Task: estimate the HSE06 result for the Ru-Co-Al compound Ru₃CoAl₄ [#139] ((110)-plane biaxial strain: +1.5%).
Answer: density of states within about 0.2 eV of the Fermi level 0.372 states/eV per atom

Task: estimate the vdW-DF2 result for the Ti-Mo compound Ti₃Mo₄ [#139] (at 5 gigapascals).
Answer: density of states within about 0.2 eV of the Fermi level 1.162 states/eV per atom